According to TASK, interstitial H near the interface of nitrided SiO2 on Si0.75Ge0.25(110) strained to Si (host a-SiO$_2$, depth from interface 2: 5.1 Å, bonded neighbors: 1 O at q = +1, 1 Si at q = -1) (remark: one site in one model; shallow levels aren't counted; its depth differs with its charge) has a stable charge with the Fermi level at the VBM of Si0.75Ge0.25 of 1 e and a stable charge with the Fermi level at the CBM of Si0.75Ge0.25 of -1 e.

At the TASK level, interstitially incorporated H close to where the HfO$_2$/SiO$_2$ stack meets a strained Si$_{0.75}$Ge$_{0.25}$(001) layer pseudomorphic to Si (0.1 Å into the Si0.75Ge0.25 from interface 1, the upper (001) face of Si0.75Ge0.25 against SiO2, bonded to 1 Ge + 1 Si at charge +1, bonded to 1 Si at charge -1) (remark: one site in one model; shallow levels aren't counted) shows a stable charge with the Fermi level at the VBM of Si0.75Ge0.25 of 1 e and a stable charge with the Fermi level at the CBM of Si0.75Ge0.25 of -1 e.

At the HSE06 level, Ti on Si's site near the interface of pseudomorphic Si0.75Ge0.25 on Si(001) (site with 4 bonded Si neighbours, 2.0 Å into Si from interface 1) (remark: one site in one model; shallow levels aren't counted) shows a stable charge with the Fermi level at the VBM of Si0.75Ge0.25 of 0.00 e and a stable charge with the Fermi level at the CBM of Si0.75Ge0.25 of -1 e.